Formula & Space group & Method & Result \\
\hline
Sr2MgAg3Ge4 & P-4m2 & DFT-r2SCAN & ρλ product along the least favorable axis 34.5 ×10⁻¹⁶ Ω m² \\
YIrSbO & P4/nmm & DFT-r2SCAN & bare plasma frequency ω$_{pl}$ 3.27 eV; root-mean-square Fermi velocity 4.92 ×10⁵ m/s; electrical resistivity times electron MFP 23.7 ×10⁻¹⁶ Ω m²; min. plasma freq. 0.98 eV; ω$_{p}$,max 3.94 eV; ρ$_{0λ}$ along the best axis 16.4 ×10⁻¹⁶ Ω m² \\
Ga$_{2}$AlCrSe$_{6}$ & C2/c & r2SCAN shifted to the HSE06 gap & refractive index n (λ → ∞) 2.92; electronic dielectric constant 8.54; index of refraction at 589 nm 3.40; optical birefringence (λ → ∞) 0.042; 589 nm birefringence 0.046; lowest photon energy with direct absorption coefficient α$_{dir}$ ≥ 1 μm⁻¹ 1.71 eV \\
WMn$_{4}$Ru & F-43m & DFT-r2SCAN & 450 nm reflectance 59 %; 550 nm reflectance 62 %; 633 nm reflectance 63 %; 650 nm reflectance 63 % \\